Simulation summary

formula; symmetry; case; method; remark; energy of substitution [eV]
HfCr2Al5; C2/m; Ti substituting for Hf, 1 in 4; DFT (r2SCAN); doubtful: the cells may be in different spin or electronic states, so their differences needn't come from the stated change; -4.01
InP; -; point defect Be_In, 1 in 16; hybrid DFT (HSE06); doubtful; 1.20